In₃Ag₂Ba (space group Cmcm) / r²SCAN / hyperbolic bandwidth 0.00 eV / mean imaginary dielectric constant ε₂ due to interband transitions at wavelengths of 800 to 2500 nm 39
PdMgY (space group P-62m) / r²SCAN / hyperbolic bandwidth 0.00 eV / mean imaginary dielectric constant ε₂ due to interband transitions at wavelengths of 800 to 2500 nm 42
Sr2CuZnGa2 (space group Ibam) / r²SCAN / hyperbolic bandwidth 0.00 eV / mean imaginary dielectric constant ε₂ due to interband transitions at wavelengths of 800 to 2500 nm 19
GaPtHf (space group P-62m) / r²SCAN / hyperbolic bandwidth 0.62 eV / mean imaginary dielectric constant ε₂ due to interband transitions at wavelengths of 800 to 2500 nm 14
RhTa₃Ti₂ (space group C2/m) / r²SCAN / hyperbolic bandwidth 0.00 eV / mean imaginary dielectric constant ε₂ due to interband transitions at wavelengths of 800 to 2500 nm 54
AlPd₂ (space group Pnma) / r²SCAN / hyperbolic bandwidth 0.00 eV / mean imaginary dielectric constant ε₂ due to interband transitions at wavelengths of 800 to 2500 nm 39
Zn₅Au₂La (space group Immm) / r²SCAN / hyperbolic bandwidth 0.00 eV / mean imaginary dielectric constant ε₂ due to interband transitions at wavelengths of 800 to 2500 nm 41
Al₂Pd₄Y₃ (space group C2/m) / r²SCAN / hyperbolic bandwidth 0.00 eV / mean imaginary dielectric constant ε₂ due to interband transitions at wavelengths of 800 to 2500 nm 40
SrNiZn2Ga (space group Imm2) / r²SCAN / hyperbolic bandwidth 0.00 eV / mean imaginary dielectric constant ε₂ due to interband transitions at wavelengths of 800 to 2500 nm 32
Mo₂ThSi₂C (space group P4/mmm) / r²SCAN / hyperbolic bandwidth 0.00 eV / mean imaginary dielectric constant ε₂ due to interband transitions at wavelengths of 800 to 2500 nm 33
Ga₅Ag₄Mg₂ (space group Immm) / r²SCAN / hyperbolic bandwidth 0.00 eV / mean imaginary dielectric constant ε₂ due to interband transitions at wavelengths of 800 to 2500 nm 58
Ba2AgZn4In3 (space group P-4m2) / r²SCAN / hyperbolic bandwidth 0.00 eV / mean imaginary dielectric constant ε₂ due to interband transitions at wavelengths of 800 to 2500 nm 35
TaBa₂O₄ (space group I4/mmm) / r²SCAN / hyperbolic bandwidth 0.43 eV / mean imaginary dielectric constant ε₂ due to interband transitions at wavelengths of 800 to 2500 nm 3.0
NbTaSe₄ (space group P-6m2) / r²SCAN+rVV10 / hyperbolic bandwidth 0.02 eV / mean imaginary dielectric constant ε₂ due to interband transitions at wavelengths of 800 to 2500 nm 2.3
SnIn₃Pd₄Ba₂ (space group P-4m2) / r²SCAN / hyperbolic bandwidth 0.00 eV / mean imaginary dielectric constant ε₂ due to interband transitions at wavelengths of 800 to 2500 nm 41
Mg₆ScY (space group P4/mmm) / r²SCAN / hyperbolic bandwidth 0.00 eV / mean imaginary dielectric constant ε₂ due to interband transitions at wavelengths of 800 to 2500 nm 31